Formula, Symmetry, System, Functional, Remark, Result, measured
La2Ir5B4, Fmmm, "neutral Ir vacancy (site 1 of 3), 33-atom cell", DFT-PBEsol, -, D(E) averaged from about 0.4 eV below to about 0.4 eV above EF 0.270 states/eV per atom, -
ordered W₀.₅Mo₀.₅STe, "R3m, no. 160", "Sb_Mo, sublattice concentration 1/4", r²SCAN+rVV10, -, a-axis lattice constant 3.387 angstrom; cell length c 40.76 angstrom; average of the 6 shortest interatomic distances from the doping site 2.851 angstrom; relative change in mean atomic volume 3.482 %, -
Cs₂VF₄, "I4/mmm, no. 139", "O_F (next to 1 V), sublattice concentration 1/20", r²SCAN+rVV10, "not the ground state; doubtful: the run may have ended in a false, metastable or unconverged electronic or spin state", maximum spin magnetic moment on a single atom 2.394 μB, -
NaH₃O₂, "Pbca, no. 61", "V_H⁰ (site 3 of 3), 48-atom simulation cell", DFT (LDA), "doubtful: differences from other cells or methods may come from unequal k-meshes, smearings or other settings", maximum spin magnetic moment on a single atom 0.435 μB, -
Sc₃NiZn₂, "Cmmm, no. 65", -, DFT-PBEsol, -, compression modulus 93 GPa, -
Li2PbGeS3Se, Cm, "(010) surface, 13.8 Å film", HSE03, -, IP 5.52 eV, -
Ta₄Ga₂N(100) surface, "Pbam, no. 55", d_slab = 10.8 Å, DFT-HSE06, -, work function φ 4.41 eV, -
TiSi₂C₃(112̄0) surface, "P3m1, no. 156", d_slab = 9.4 Å, vdW-DF3-opt1, doubtful: it includes the strain energy of another functional's geometry, γ_surf 2.47 J/m^2, -
Rb₂AgCoCl₆(101̄0) surface, "P3̄m1, no. 164", d_slab = 17.8 Å, DFT-PBEsol, -, IP 4.77 eV, -
MgIn₂HfO₆, "R3, no. 146", "V_Mg⁰, 40-atom simulation cell", DFT-HSE06, -, calculated widest DOS gap near the Fermi level EF 2.869 eV; calculated highest occupied to lowest unoccupied eigenvalue gap 0.346 eV; net spin magnetic moment per cell 2 μB; maximum spin magnetic moment on a single atom 0.354 μB, -
SrLaFeSnO₆, "Pc, no. 7", "Mn_Fe, sublattice concentration 1/4", DFT-HSE06, not the ground state; doubtful, calculated widest DOS gap near the Fermi level EF 2.421 eV, -
Mg₃N₂(112̄0) surface, "R3̄c, no. 167", d_slab = 10.8 Å, r²SCAN+D3(BJ), -, calculated lowest direct bandgap 0.857 eV, "bulk Mg3N2 (anti-bixbyite, Ia-3): band gap 2.8 eV"
BaZnP(100) surface, "C2/m, no. 12", d_slab = 11.4 Å, DFT-HSE06, -, calculated bandgap 0.56 eV, -
Hf₃Mn₂Pd(110) surface, "P4/mmm, no. 123", d_slab = 9.0 Å, DFT-r2SCAN, "doubtful: the cells may differ in a second way, such as a distortion that only some of them made, so their differences needn't come from the stated change", γ_surf 1.73 J/m^2, -
MgSc3N, Pm-3m, "neutral N vacancy, 35-atom cell", DFT-r2SCAN, -, average outward movement of the atoms coordinating the defect site 0.089 angstrom; largest atomic shift in the host crystal 0.089 angstrom, -
Cs₂AgNbSe₄, "Fddd, no. 70", -, DFT-HSE06, -, calculated widest DOS gap near the Fermi level EF 2.711 eV; calculated highest occupied to lowest unoccupied eigenvalue gap 2.711 eV, -
Ti₃GeO₈, "P4̄m2, no. 115", "Ta_Ti (site 1 of 2), sublattice concentration 1/12", DFT-r2SCAN, -, substitutional energy 0.98 eV, -
H₂Pb₃O₃I₂, "P1̄, no. 2", "V_I⁰ (1-fold site), 40-atom cell, μi = μi(pure element)", MACE-MPA-0 (machine-learned potential), -, defect formation energy 1.89 eV, -
Ir₄Ni(100) surface, "I4/m, no. 87", d_slab = 14.9 Å, PET-OMat-S (machine-learned potential), -, γ_surf 3.11 J/m^2, -
RbO₄Br, "Pnma, no. 62", "V_Br⁰, 48-atom cell, μi = μi(pure element)", vdW-DF-C09, doubtful: it includes the strain energy of another functional's geometry, defect formation energy -0.47 eV, -
Ti₅Nb(010) surface, "Amm2, no. 38", d_slab = 9.8 Å, MS0, -, calculated bandgap 0.00 eV, -
V₁₅Co, "Cmmm, no. 65", -, DFT-r2SCAN, -, D(E) averaged from about 0.4 eV below to about 0.4 eV above EF 1.398 states/eV per atom, -
CaRuO₄, "I4₁/amd, no. 141", "La_Ca, sublattice concentration 1/6", DFT-PBEsol, doubtful, net spin magnetic moment per cell 0.010 μB; maximum spin magnetic moment on a single atom 0.788 μB, -
MgAgSn, "F4̄3m, no. 216", "Mg_Ag⁰, 24-atom cell, μi = μi(pure element)", DFT-HSE06, doubtful: it includes the strain energy of another functional's geometry, defect formation energy 0.56 eV, -